formula  case  functional  IP [eV]
PbSe  two-dimensional crystal, biaxial in-plane strain ε = +2.4%  optB88-vdW  4.92